amorphous In-Ga oxide (In:Ga = 1:5), O atom (bonded to 3 Ga at 1.86 to 2.09 Å), defect-free, quenched sample 4; r2SCAN meta-GGA (remark: such values missed their lab check; a learned potential made the glass); electric quadrupole coupling constant C_Q of the O-17 nucleus: 7.03 MHz; quadrupolar asymmetry: 0.18
a single Co adatom on Cu(111) with Bi in a quarter of its top layer; RPBE (remark: not checked against measurements; the added element's arrangement is assumed); minimum activation energy for surface diffusion by hopping: 0.456 eV; E_exch, barrier for swapping with a top-layer atom: 0.616 eV
Si3H8(ads) → SiH3SiH2(ads) + SiH3(ads) on the Si-terminated (110) surface of Mo3Si at a PF3 precoverage of 3.7 nm⁻², surface cell area 1.35 nm²; harmonic transition-state theory on rev-vdW-DF2 (remark: this method missed its lab check on clean surfaces' barriers; the layer rearranges into a higher form than its reference, and a lower one may exist); log10(k1/s⁻¹), forward step, T = 200 °C: 2.4; log10(k1/s⁻¹), forward step, T = 300 °C: 4.2; log10(k1/s⁻¹), forward step, T = 400 °C: 5.4; log10 of the reverse rate constant in s⁻¹ at 300 °C, per site at unit coverages: -1.5; decadic logarithm of the reactive sticking coefficient at 300 °C in the absence of blocking by the layer: -3.6
gaseous RuH2(PF3)4, name: dihydridotetrakis(trifluorophosphine)ruthenium; binary-encounter-Bethe (BEB) theory on G0W0 levels//ωB97X-D3(BJ) (remark: not checked against measurements); maximum of the total ionization cross section σ_ion(E) for electron collisions: 29.3 Å²; position of the maximum in the electron ionisation cross-section: 104 eV
abstraction reaction ScBr3 + SiCl3 → ScBr2 + SiBrCl3 in the gas phase; ωB97M-V//ωB97X-D3(BJ) (remark: this method missed its lab check on transition metals' reaction enthalpies); ΔrH(298 K): 20.0 kJ/mol; ΔG_rxn (100 °C, 1 bar): 25.4 kJ/mol; ΔG_rxn (200 °C, 1 bar): 26.7 kJ/mol; ΔG_rxn (300 °C, 1 bar): 27.9 kJ/mol; ΔG_rxn (400 °C, 1 bar): 28.9 kJ/mol
gallium interstitial close to the amorphous Al2O3/amorphous InGa3Zn2O8 interface, 1.3 Å into the amorphous InGa3Zn2O8 from interface 1, bonded to 4 O at charge +3, bonded to 1 Ga + 3 O at charge +1; r2SCAN meta-GGA (remark: one site in one model; a metastable level in HSE06; includes a wider rearrangement of the stack; the defect moves or rebonds away from this site; not converged with the cell's size; an unsure charge correction; the same calculation in HSE06 missed its lab check); (+2/+1) charge transition level above the VBM of amorphous InGa3Zn2O8: 1.42 eV
rutile germanium dioxide (#136), Rh replacing Ge, lowest-energy configuration for each charge state; r2SCAN meta-GGA (remark: not checked against measurements); lowest diagonal component of the elastic dipole tensor in its principal axes, for charge state -1 and a Fermi level at the valence band edge (positive if it swells the crystal): 5.2 eV; intermediate principal value of the elastic dipole tensor (positive = expansive) for charge state -1, Fermi level at the VBM: 9.8 eV; maximum eigenvalue of the elastic dipole tensor Pij for q = -1 and EF = E_VBM (positive = expansive): 13.1 eV
AlN(10-10) with NH2 on every surface Al and H on every surface N, one per atom, reaction N-H* + N-Ga(NH2)2* → (N)2Ga(NH2)* + NH3 (condensation; following N-H* + GaMe3 → N-GaMe2* + CH4 and then N-GaMe2* + NH3 → N-GaMe(NH2)* + CH4 and then N-GaMe(NH2)* + NH3 → N-Ga(NH2)2* + CH4; the grafted Ga is bonded to one N and one NH2 of the surface), 0.93 nm² surface cell; transition-state theory on ωB97M-V//r²SCAN+rVV10 (remark: not checked against measurements; the products lie above the transition state); lg(k/s⁻¹) at 100 °C: 0.4; lg(k/s⁻¹) at 200 °C: 3.0; lg(k/s⁻¹) at 300 °C: 4.6; lg(k/s⁻¹) at 400 °C: 5.8
amorphous phase of In-Ga-Zn-O with 1:3:6 cation stoichiometry, O atom (bonded to 2 Ga and 2 Zn at 1.85 to 2.25 Å), defect-free, melt-quenched sample 8; HSE06 on r²SCAN geometries (remark: such values missed their lab check; a learned potential made the glass); electric quadrupole coupling constant C_Q of the O-17 nucleus: -2.55 MHz
the reaction CH3NCH* → CH3N* + CH* on Co/Si-terminated CoSi2(110); RPBE//rev-vdW-DF2 (remark: not checked against measurements); reaction energy for separately adsorbed reactants and products: -0.46 eV
amorphous In-Ga-Zn oxide (In:Ga:Zn = 1:4:1), O atom (bonded to 3 Ga at 1.86 to 1.91 Å), defect-free, quenched sample 7; HSE06 on r²SCAN geometries (remark: such values missed their lab check; a learned potential made the glass); electric quadrupole coupling constant C_Q of the O-17 nucleus: 4.60 MHz
amorphous In-Zn oxide (In:Zn = 2:1), Zn atom (bonded to 4 O; 3.17 Å from the defect) at interstitial H (charge +1; as a hydroxyl; nearest metals In at 2.6 Å, In at 2.6 Å, In at 2.7 Å, Zn at 2.8 Å and Zn at 2.9 Å); HSE06 on r²SCAN geometries (remark: such values missed their lab check; a learned potential made the glass); nuclear quadrupole coupling constant C_Q of ⁶⁷Zn: 8.1 MHz
(0001) surface of β-Si3N4 terminated by F (6.0 nm⁻²) and NH (6.0 nm⁻²), etch step (*N)2SiF2 + COF2(g) → (*N)SiF3 + *N(COF) (COF2 breaking the Si-N back bond; once the site has reacted with 1 HF; the site also has a dative bond to *NH2), 1.50 nm² surface cell; r²SCAN+rVV10 (remark: this method missed its lab check on barriers); energy barrier from the adsorbed reactants to the transition state: 1.32 eV; energy of the transition state with respect to the infinitely separated reactants: 1.01 eV; ΔE‡_rev: 0.92 eV; overall forward barrier (maximum energy rise between any two states in reaction order): 1.32 eV
α-cristobalite SiO2(101) with 4.9 single silanols per nm², gain peak (mostly the O-H stretch of weakly hydrogen-bonded OH bonded to Si) in the infrared difference spectrum (after less before, reacting groups only, field normal to the surface, 20 cm-1 line width) of the step Y-O-H* + HfCl4 → Y-O-HfCl3* + HCl (earlier: YCp3 binds at O-H and loses Cp as CpH, then H2O replaces the grafted group's Cp with OH, releasing CpH (twice)), 1.6 nm² cell; r²SCAN+rVV10 (remark: such values missed their lab check in r2SCAN+rVV10; one OH had gained or lost an atom beforehand, which the equation doesn't show; noisy force constants; the product may have lower forms); harmonic frequency: 3754 1/cm
pristine GaN(10-10), band of the antisymmetric Ga-N stretch of N bonded to three Ga and Si (the higher in wavenumber of 2 such; one mode per cell) at the reacting site after the step SiMe3(NMe2) → SiMe3* + NMe2*, cell area 1.0 nm²; r²SCAN+rVV10 (remark: the product may have lower forms); mean length of the bonds involved in the stretch: 1.980 Å; Cartesian spring constant between the bonded atoms along the internuclear axis: 6.6 eV/Å²
pyridine adsorbed on bare tetragonal SrTiO3(001), SrO-ended, adsorbed as the whole molecule, 0.83 per square nanometre; r²SCAN+rVV10 (remark: the real surface's reconstruction is left out); E_def(surface): 0.03 eV; molecular deformation energy on adsorption: 0.01 eV; interaction energy (E_int) of the distorted fragments, adsorbate and surface: -0.78 eV; E_ads,nl (nonlocal dispersion part of the adsorption energy): -0.30 eV
clean CoO(100) slab, ligand transfer O* + SF4 → O-SF3* + F*, which hands F to a top Co atom (originally bonded to 5 O), 1.42 nm² surface cell; RPBE//r²SCAN+rVV10 (remark: not checked against measurements; a higher saddle may lie on the way; includes a rearrangement of the surface); backward reaction barrier: 0.52 eV
monoclinic zirconia, Rh replacing Zr; r²SCAN with HSE06 band edges (remark: a further charge may be stable); highest stable charge state: 2 e
nitrogen-doped t-Hf0.5Zr0.5O2 (P42/nmc), anion-site dopant fraction 3.12%, compensating oxygen-vacancy fraction 1.56% of O sites, epitaxially strained to the (111) plane of the polar phase at 0% biaxial strain, in its own lowest-energy orientation, single Hf16Zr16O61N2 SQS; r2SCAN meta-GGA (remark: not checked against measurements; the tetragonal cell is distorted, and is tetragonal only on average); mean electronic dielectric constant: 4.98
Ir(111), with a quarter layer of O in fcc hollows (2×2), band of the bend of CH bonded to two C and Pt (mixed with the bend of CH bonded to two C, Ir and Pt; the 2nd highest in wavenumber of 6 such; one mode per cell) at the reacting site after the step Pt(MeCp)Me3 → C9H15Pt* + H* (Pt(MeCp)Me3 dissociates at a C-H bond of the ring's methyl), cell area 1.0 nm²; DFT (PBEsol) (remark: not checked against measurements; the product may have lower forms); infrared intensity I⊥ (per cell, field perpendicular to the surface plane): 0.3 km/mol
N on O's site near the interface of amorphous HfO2 on amorphous InGa3Zn2O8, 0.1 Å into the amorphous InGa3Zn2O8 from interface 1, at a site bonded to 2 Hf + 1 In; HISS (remark: one site in one model; includes a wider rearrangement of the stack; not converged with the cell's size; the same calculation in HSE06 missed its lab check); (+5/+4) charge transition level above the VBM of amorphous InGa3Zn2O8: 2.32 eV
rock salt GaN with Zn on 16.7% of the cation sites and Sn on 16.7% of the cation sites, stress-free, one quasi-random Ga32Zn8Sn8N48 cell; DFT-LDA (remark: the same calculation in r2SCAN+rVV10 missed its lab check); energy relative to the wurtzite-type (B4) structure: 689.0 meV per formula unit
the reaction CoCp(CO)2* → Co(cyclo[CCHCHCHCH])(CO)2* + H* on Co/Si-terminated CoSi(100) precovered with 5.1 CH3 per nm², 1.56 nm² cell; rev-vdW-DF2; carbon-hydrogen distance in the activated complex (bond being broken): 1.49 Å; absolute value of the transition-state imaginary frequency, frozen slab: 533 1/cm; q_ads(TS), net Bader charge: -0.59 e; zero-point energy correction to the forward activation energy: -0.15 eV
interstitial O near the interface of Al2O3 on GaN(0001), 0.0 Å into the GaN from interface 2, the N face, (000-1), of GaN against Al2O3, bonded to 3 Ga at charge +2, bonded to 3 Al at charge -2, Fermi level at the VBM of GaN, against O2 molecules; HISS (remark: one site in one model; includes a wider rearrangement of the stack; the defect moves or rebonds away from this site; its depth differs with its charge; not checked against measurements); ΔHf (q = +2): -2.98 eV; ΔHf (q = +1): -0.87 eV